Computed values

- As2SSe2 (space group #166): MACE-MPA-0+D3(BJ) (machine-learned potential) bulk modulus B0 39 GPa
- Ga2TeSe (space group #99): HSE06 bulk modulus B0 47 GPa
- LuRhAu2 (space group #123): PBEsol bulk modulus B0 164 GPa
- CuGe2As3 (space group #44): PBEsol bulk modulus B0 72 GPa
- Cd6Te5Se (space group #8): PET-OMat-S (machine-learned potential) bulk modulus B0 36 GPa
- BaCu2 (space group #191): PBEsol bulk modulus B0 46 GPa
- MoTaNbC3 (space group #164): PBEsol bulk modulus B0 340 GPa
- BaCuBSe3 (space group #12): MACE-MPA-0 (machine-learned potential) bulk modulus B0 24 GPa
- Ca2RhLiN (space group #123): PET-OMat-S (machine-learned potential) bulk modulus B0 61 GPa
- Ta3Al5 (space group #65): PBEsol bulk modulus B0 150 GPa
- LuInOSe2 (space group #129): HSE06 bulk modulus B0 80 GPa
- BaRhIrAl2 (space group #119): PBEsol bulk modulus B0 75 GPa